Simulation summary

Formula & Case & Theory & Remark & Reaction energy with each species adsorbed separately [eV] \\
\hline
loss of one O atom from adsorbed HCOOH to the Rh(111) surface, leaving CHOH* and O*, at a fluorine precoverage of 9.9 atoms per nm² & slab area 1.01 × 10⁻¹⁴ cm² per cell & rev-vdW-DF2 & not checked against measurements & 0.92 \\